Computed values

PBEsol run on strontium zinc antimonide SrZn2Sb2 (P-3m1, #164), (11-20) surface plane, 4.6 Å thin film (remark: doubtful: it includes the strain energy of another functional's geometry) finished: surface energy = 0.5 J/m²